Simulation summary

Formula  Space group  Theory  450 nm reflectance [%]  550 nm reflectance [%]  633 nm reflectance [%]  650 nm reflectance [%]
BaMg₆Zn₆  Immm  r²SCAN  79  80  79  79
CaNi₄P₃  P4/mmm  r²SCAN  40  43  40  42
TbRuGa₃  Pm-3m  r²SCAN  50  54  53  55
TiTaMo  P3m1  r²SCAN  52  53  58  59
CaHg2  P6/mmm  r²SCAN  53  56  75  76
SrSnN  P4/nmm  r²SCAN  34  49  62  63
Mg₄TaNb₃N₈  R-3m  r²SCAN  31  19  14  27
Nb₃V₃Rh₂  R32  r²SCAN  63  70  69  69
Ti₂NbSe₆  C2/m  r²SCAN+rVV10  26  25  44  46
B20 NiSi  P213  r²SCAN  53  54  60  60
Rh2NiGa  P4/mmm  r²SCAN  56  59  60  60
SrMgPt₂Ge₂  P-3m1  r²SCAN  37  56  62  61
HfNiIrGa  F-43m  r²SCAN  42  39  44  44
Mg₅Au  P-62m  r²SCAN  84  83  82  82
Co₄ZnGe₆  I-42m  r²SCAN  48  47  44  44
Sc3HfRh2  Pmc21  r²SCAN  47  48  50  51